Computed values

- Ca3EuBr8 (space group R-3m): r2SCAN+rVV10 shifted to the HSE06 gap long-wavelength limit of the optical refractive index n∞ 1.73, high-frequency dielectric constant 2.99, index of refraction at 589 nm 1.76, optical birefringence (λ → ∞) 0.051, birefringence at a wavelength of 589 nm 0.067, Abbe number (νd) 24
- Na3Sc2UTe6 (space group C2/m): r2SCAN+rVV10 shifted to the HSE06 gap long-wavelength limit of the optical refractive index n∞ 2.76, high-frequency dielectric constant 7.62, index of refraction at 589 nm 2.76, optical birefringence (λ → ∞) 0.359, birefringence at a wavelength of 589 nm 0.223, energy at which direct absorption first reaches 1 per micrometre 1.24 eV
- ZnSi64 (space group P-43m): r2SCAN shifted to the HSE06 gap long-wavelength limit of the optical refractive index n∞ 4.29, high-frequency dielectric constant 18.4, index of refraction at 589 nm 3.77, energy at which direct absorption first reaches 1 per micrometre 0.53 eV, calculated E_onset − Eg 0.37 eV, energy at which direct absorption first reaches 10 per micrometre 0.68 eV
- HgRuBr2F4 (space group C2/m): r2SCAN+rVV10 shifted to the HSE06 gap long-wavelength limit of the optical refractive index n∞ 2.09, high-frequency dielectric constant 4.38, index of refraction at 589 nm 2.20, optical birefringence (λ → ∞) 0.434, birefringence at a wavelength of 589 nm 0.531, energy at which direct absorption first reaches 1 per micrometre 2.40 eV
- olivine MgCoSiO4: r2SCAN+U shifted to the HSE06 gap long-wavelength limit of the optical refractive index n∞ 1.72, high-frequency dielectric constant 2.97, index of refraction at 589 nm 1.74, optical birefringence (λ → ∞) 0.050, birefringence at a wavelength of 589 nm 0.053, Abbe number (νd) 57
- BaTaSbO6 (space group P-31c): r2SCAN shifted to the HSE06 gap long-wavelength limit of the optical refractive index n∞ 1.86, high-frequency dielectric constant 3.47, index of refraction at 589 nm 1.90, optical birefringence (λ → ∞) 0.071, birefringence at a wavelength of 589 nm 0.079, Abbe number (νd) 38
- Ba2SiSe3S (space group P21/m): r2SCAN+rVV10 shifted to the HSE06 gap long-wavelength limit of the optical refractive index n∞ 2.28, high-frequency dielectric constant 5.22, index of refraction at 589 nm 2.39, optical birefringence (λ → ∞) 0.047, birefringence at a wavelength of 589 nm 0.054, Abbe number (νd) 16
- Cu3(SeO3)2Cl2 (space group C2/m): r2SCAN+rVV10 shifted to the HSE06 gap long-wavelength limit of the optical refractive index n∞ 2.01, high-frequency dielectric constant 4.06, index of refraction at 589 nm 2.10, optical birefringence (λ → ∞) 0.320, birefringence at a wavelength of 589 nm 0.398, Abbe number (νd) 15